Calculations on cubic Al₈Au₃Ni (space group Pm3̄m) with HSE06 yield a cell volume per atom of 17.3 Å^3/atom.
With PBEsol, we obtain for CdMgSTe (space group Pmm2) (-2.25% biaxial strain in the (100) plane) (remark: doubtful: it relaxed to a cell whose proportions differ from the given one's by over 8%) a static dielectric constant κ of 9.2.
With HSE06, we obtain for monoclinic HgCu₂SiSeS₂Te (space group Cm) (-1.5% uniaxial deformation along [100]) a calculated minimum vertical band gap of 1.255 eV, a strain-induced change in total energy of 1.525 meV/atom and an applied uniaxial stress (σ > 0 for tension) of -1.436 GPa.
With r2SCAN, we obtain for Heusler SnRu₂Zr a lowest zone-center optical phonon frequency (negative if imaginary) of 185.9 cm^-1.
With HSE12s, we obtain for cubic ZnNiCoSi (space group F4̄3m) (remark: doubtful) a cell volume per atom of 11.7 Å^3/atom.
With HSE06, we obtain for Rb2AuCl (space group Cmcm) a calculated VBM–CBM gap of 0.76 eV.
Calculations on tetragonal BiBa₂K₂Sb (space group P4̄m2) (superlattice, 2/2 stacking) with PBEsol (remark: doubtful) yield a static dielectric constant κ of 10.0.
With r2SCAN+D3(BJ), we obtain for orthorhombic Pd₃K₂Se₄ (space group Fmmm) (remark: without LO-TO splitting) a maximum zone-center phonon frequency (no LO-TO splitting) of 257 cm^-1.
With HSE06+D3(BJ), we obtain for triclinic NbS₂Br₂ (space group P1̄) a lowest zone-center optical phonon frequency (negative if imaginary) of 76.60 cm^-1.
Calculations on orthorhombic VTa₂Si₆ (space group C222) with PET-OMat-S (machine-learned potential) yield a lowest zone-center optical phonon frequency (negative if imaginary) of 119.4 cm^-1.
With HSE06+BSE, we obtain for ScGaAl2N4 (space group Cmmm) (+2.4% uniaxial strain along [100]) a n(589 nm) with excitonic effects of 2.574.
With WC, we obtain for trigonal AlSiCN (space group P3m1) a cell volume per atom of 10.5 Å^3/atom.
With PET-OMat-S (machine-learned potential), we obtain for rhombohedral Ga₃GdO₆ (space group R3) a cell volume per atom of 11.2 Å^3/atom.
With LDA, we obtain for trigonal Ag₃Ca₂ (space group P3̄m1) (remark: doubtful: it includes the strain energy of another functional's geometry) a heat of formation of -0.12 eV atom⁻¹.
Calculations on hexagonal Rh₆MgSi₄ (space group P6̄m2) with PET-MAD-S 1.6 (machine-learned potential) yield a bulk elastic modulus of 193 GPa.
Calculations on cubic Pt₃CoSi₈ (space group Pm3̄m) with PBEsol yield a density of states within about 0.4 eV of the Fermi energy of 0.192 states/eV per atom, an ω_max(Γ) of the simulation cell of 429.5 cm^-1 and a mixing energy relative to CoSi₂ and PtSi₂ in the Fm3̄m structure of -10.50 meV/atom.